Simulation summary

* IrRhPd (10-10) (P-3m1), 4.7 Å slab: HSE work function 5.1 eV
* MnFe (P-6m2), (11-20) surface, 7.3 Å film: N12 (remark: doubtful) work function 3.7 eV
* TaS5 (P21/m), two-dimensional crystal, 2-layer slab: LDA (remark: doubtful) work function 5.1 eV
* Ti3CN2 (100) (P4/nmm), 9.0 Å slab: HSE work function 3.2 eV
* RuS, neutral Ru vacancy in a sheet, 36-atom cell: HISS (remark: doubtful) work function 4.9 eV
* Nb4Ru (C2/m), (001) surface, 8.5 Å film: GGA-PBEsol work function 3.8 eV
* Sc5GeS5 (100) (C2/m), 11.0 Å slab: r²SCAN work function 3.6 eV
* Ru2IrSi3 (P4/mmm), (101) surface, 11.2 Å film: HSEsol work function 4.7 eV
* Ta2CN (11-20) (P-6m2), 8.9 Å slab: r²SCAN+rVV10 work function 4.6 eV
* Cs2TaF2Br4 (110) (C2/m), 18.3 Å slab: HSE work function 3.6 eV
* Y2RhAl4Ge2 (101) (I4/mmm), 8.1 Å slab: r²SCAN+rVV10 work function 4.0 eV
* Hf3RhCo2 (010) (Cmmm), 13.4 Å slab: GGA-PBEsol work function 3.9 eV